RhCl3 adsorbed on Si-terminated MnP-type RhSi(011) (axes b < a < c) precovered with 20.2 Rh per nm², 1.58 nm² cell; rev-vdW-DF2 (remark: an adsorbed state may be short-lived; it may split as it lands); shortest bond between an Rh atom of the adsorbate and an Rh atom of the surface 2.53 Å; minimum bond length from adsorbed-species chlorine to surface rhodium 2.31 Å; d_max(Rh-Cl) within the adsorbate 2.52 Å
Rh(CH₂CHCH₂)(CO)₂ on Rh(100); rev-vdW-DF2; shortest bond between an Rh atom of the adsorbate and an Rh atom of the surface 2.59 Å; minimum bond length from adsorbed-species carbon to surface rhodium 1.99 Å; minimum bond length from adsorbed-species hydrogen to surface rhodium 1.96 Å; d_max(Rh-C) within the adsorbate 2.19 Å; maximum C–C bond distance in the adsorbate 1.48 Å; internal C-H bond length of the adsorbate 1.14 Å